First-principles data

harmonic transition-state theory on r2SCAN+rVV10//rev-vdW-DF2 run on hydrogen loss from adsorbed HCHO (HCHO* → HCO* + H*) on the Rh(111) slab carrying 1.9 preadsorbed C5H4Me groups per nm², slab area 1.57 × 10⁻¹⁴ cm² per cell (remark: the same calculation in rev-vdW-DF2 missed its lab check on clean surfaces' barriers; the slab's lower magnetic state isn't used) finished: log10 of the forward rate constant in s⁻¹ (200 °C) = 13.0, log10 of the forward rate constant in s⁻¹ (300 °C) = 13.1, log10 of the forward rate constant in s⁻¹ (400 °C) = 13.1, log10 of the backward rate constant in s⁻¹ (300 °C, per site at unit coverages) = 6.1